Simulation summary

| compound | symmetry | case | functional | result | experiment |
|---|---|---|---|---|---|
| Si$_2$CGe | Cm | -0.5% biaxial strain in the (001) plane | rVV10 | a-axis lattice constant 14.88 Å; lattice constant b 3.177 Å; c lattice constant 6.391 Å; mass density 3.157 g/cc; average nearest-neighbor distance 1.976 Å; shortest Si nearest-neighbour distance 1.782 Å | - |
| FeAl2O4 | Fd-3m | - | PBE | a-axis lattice constant 8.208 Å; mass density 4.176 g/cc; average nearest-neighbor distance 1.944 Å | a = 8.15 Å (hercynite, spinel, 298 K, X-ray diffraction), density = 4.3 g/cm³ (hercynite) |
| GaAl2P3 | Imm2 | - | PBE | a-axis lattice constant 3.894 Å; lattice constant b 11.68 Å; c lattice constant 5.504 Å; mass density 2.873 g/cc; average nearest-neighbor distance 2.383 Å | - |
| Pt$_2$GeSi | P2$_1$/m | +3% biaxial strain in the (010) plane | PBEsol | a-axis lattice constant 5.830 Å; lattice constant b 3.507 Å; c lattice constant 6.232 Å; mass density 12.80 g/cc; average nearest-neighbor distance 2.463 Å; shortest Si nearest-neighbour distance 2.430 Å | - |
| Au$_7$Cu | C2/m | +3% biaxial strain in the (100) plane | PBEsol | a-axis lattice constant 9.640 Å; lattice constant b 5.925 Å; c lattice constant 5.115 Å; mass density 17.57 g/cc; average nearest-neighbor distance 2.782 Å; shortest Au nearest-neighbour distance 2.728 Å | - |
| berlinite (aluminium phosphate) | - | -4.5% uniaxial strain along [11-20] | PBEsol | a-axis lattice constant 4.967 Å; c lattice constant 11.06 Å; mass density 2.646 g/cc; average nearest-neighbor distance 1.569 Å; shortest P nearest-neighbour distance 1.531 Å; longest P bond length in the first coordination shell 1.538 Å | unstrained AlPO4 (berlinite, P3121): a = 4.943, c = 10.948 Å; unstrained AlPO4 (trigonal, P3121): density = 2.566 g/cm³ (293 K) |
| PdNiPt2O6 | Cmmm | - | PBE+U | a-axis lattice constant 7.185 Å; lattice constant b 9.973 Å; c lattice constant 3.186 Å | - |
| Y$_2$GeSnO$_7$ | Cm | -2.25% biaxial strain in the (010) plane | PBE | a-axis lattice constant 6.760 Å; lattice constant b 9.683 Å; c lattice constant 5.159 Å; mass density 4.828 g/cc; average nearest-neighbor distance 1.919 Å; shortest Ge nearest-neighbour distance 1.741 Å | - |